Hg₃ZnCd₆Se₂Te₈ (C2, monoclinic) by r²SCAN => mean distance from Hg to its 4 nearest neighbours 2.840 Å, mean distance from Zn to its 4 nearest neighbours 2.661 Å
Al₂Ga₂HgCdTe₈ (C2, monoclinic) by PBEsol => mean distance from Hg to its 4 nearest neighbours 2.816 Å, mean distance from Cd to its 4 nearest neighbours 2.802 Å
Hg₂MgCdSTe₃ (Pm, monoclinic) by PBE => mean distance from Hg to its 4 nearest neighbours 2.792 Å, mean distance from Mg to its 4 nearest neighbours 2.739 Å
HgZnCu₄Si₂Se₈ (C2, monoclinic) by PBE => mean distance from Hg to its 4 nearest neighbours 2.669 Å, mean distance from Zn to its 4 nearest neighbours 2.504 Å